DFT results

Ta24AlLi6Se49 [Cm, monoclinic] / r2SCAN+D4 / density 6.67 g/cm³ / energy above competing phases 46 meV/atom / states at Fermi level 0.35 per eV per atom
CmIn31As32 [P-43m] / r2SCAN+rVV10 / density 5.68 g/cm³ / energy above competing phases 27 meV/atom / cohesive energy 3.25 eV/atom